Calculated properties

compound	symmetry	case	method	remark	result	measured
Se$_4$Sn$_3$	P2$_1$/c	-	r²SCAN	-	calculated E$_g$ 0.00 eV	-
Ba$_2$CdO$_3$	I4/mmm	on the lattice of Sr2CdO3	HSE06	-	calculated E$_g$ 3.25 eV	-
ordered Sn$_{0.2}$Ge$_{0.4}$Si$_{0.4}$	Imm2	+1.5% uniaxial strain along [100]	PET-OMat-S (machine-learned potential)	-	volume 24.8 Å³ per atom	-
Cl$_2$Rb	I4/mmm	+3% biaxial strain in the (110) plane	LDA	-	calculated E$_g$ 2.86 eV	-
HMgPRa	P3m1	-	r²SCAN	-	volume 22.9 Å³ per atom	-
Pb2ZnSnTe4	P4/mmm	at 0.5 GPa	r²SCAN	-	volume strain ε$_V$ -1.163 %	-
Lu2InSi2	Immm	-	r²SCAN	-	density of electronic states g(E) within roughly 0.2 eV on either side of the Fermi level 0.403 states/eV per atom	-
ClF$_6$K	R-3m	-	HSE06	-	enthalpy of formation -1.07 eV per atom	-
AgIr$_2$Ru$_4$	Imm2	on the lattice of Ni2AgRu4	LDA	-	density of electronic states g(E) within roughly 0.2 eV on either side of the Fermi level 0.879 states/eV per atom	-
SrZnIn3	I4mm	-	TM	-	density of electronic states g(E) within roughly 0.2 eV on either side of the Fermi level 0.267 states/eV per atom	-
Cu4AgAl	C2/m	-	PBEsol	-	density of electronic states g(E) within roughly 0.2 eV on either side of the Fermi level 0.299 states/eV per atom; G$_H$ 41.45 GPa; modulus of elasticity (Hill average) 113.7 GPa; Poisson's ratio from the Hill-averaged bulk and shear moduli 0.371; longitudinal sound speed in the polycrystalline material 4.891 km s⁻¹; v$_t$ (polycrystal) 2.213 km s⁻¹	-
LiNbPbRu	F-43m	-	PET-OMat-S+D3(BJ) (machine-learned potential)	without LO-TO splitting	top zone-centre optical mode 394 cm^-1	-
C8H9NSe	P-1	at 0.5 GPa	rVV10	-	min. optical phonon freq. at Γ (imag. as negative) 50.51 cm^-1	-
W3Co2Al3	P-62m	-	HSE06	-	volume 14.1 Å³ per atom	-
Au$_2$BaS$_3$SeSn	P1	-	HISS	-	calculated direct gap E$_g$,dir 2.459 eV; directional harmonic mean hole mass ⟨1/m$_h$*⟩⁻¹ 0.556 mₑ	-
BiLi$_3$Se$_4$	I-42m	-	LDA	-	enthalpy of formation -0.66 eV per atom	-
C$_5$H$_9$NO$_3$S	P1	-	r²SCAN+D3(BJ)	-	calculated E$_g$ 4.54 eV	-
MgY2Ag	P21/m	-	PBEsol	-	calculated E$_g$ 0.00 eV	-
CdHg3Te4	Pmn21	-0.75% biaxial strain in the (001) plane	r²SCAN	-	volume 35.2 Å³ per atom	-
Cd$_4$Pt	Ccce	on the lattice of PtSn4	MS-B86bl	-	calculated E$_g$ 0.00 eV	-
Bi$_2$SbZr$_3$	Cmcm	-3% uniaxial strain along [010]	PBEsol	-	volume 23.6 Å³ per atom	-
HgCl2	Fm-3m	-	HSE06+D3	-	mass density 6.375 g cm⁻³; average distance from each atom to its closest neighbor 2.842 Å; unit-cell edge length a 6.564 Å; minimum pair distance r$_{min}$ around Hg sites 2.842 Å	HgCl2 (Pnma): density = 5.4 g/cm³ (298 K)
D023 InPd$_3$	-	+1.5% uniaxial strain along [001], other dimensions held	r²SCAN	-	energy relative to the unstrained structure 2.105 meV per atom; tension-positive uniaxial stress 2.829 GPa	-
ordered Hf$_{0.5}$Ti$_{0.5}$NiSi	R3m	-	LDA	-	directional harmonic mean hole mass ⟨1/m$_h$*⟩⁻¹ 0.945 mₑ	-
C$_{10}$H$_2$CuF$_{12}$O$_4$	P-1	at 2 GPa	r²SCAN+D3(BJ)	-	largest local magnetic moment (spin contribution) 0.660 Bohr magnetons	-
CrN$_5$Ti$_2$Zr$_2$	Cm	spins up-up-down	HSE06	doubtful: it includes the strain energy of another functional's geometry	total energy with respect to the solution started from parallel spins 41.65 meV per Cr atom	-
hexagonal Zr4GaPbC2	P-6m2, hexagonal	-	SevenNet-l3i5 (machine-learned potential)	-	G$_H$ 59.42 GPa; modulus of elasticity (Hill average) 152.8 GPa; C$_{11}$ 200.9 GPa; C$_{12}$ 81.00 GPa; C$_{13}$ 78.70 GPa; C$_{33}$ 190.5 GPa	-
AgCu$_2$Sb	P4/mmm	-	MS0	doubtful	Fermi-surface average of v$_F$ 9.943 10⁵ m/s	-
Bi$_2$S$_3$	P-42$_1$c	-	mTASK	-	calculated E$_g$ 2.42 eV	Bi2S3 (orthorhombic, Pnma): band gap = 1.3 eV
fluorite-type O$_2$Pb	-	-	vdW-DF2	-	density of electronic states g(E) within roughly 0.2 eV on either side of the Fermi level 0.507 states/eV per atom; Fermi-surface average of v$_F$ 1.767 10⁵ m/s	-
AlCrF$_6$	Fm-3m	-	PBEsol	-	volume 12.7 Å³ per atom	-
Sr2Cu2ZrSe5	C2/m	+3% uniaxial strain along [010], other dimensions held	SevenNet-l3i5 (machine-learned potential)	-	energy relative to the unstrained structure 6.782 meV per atom; tension-positive uniaxial stress 2.964 GPa	-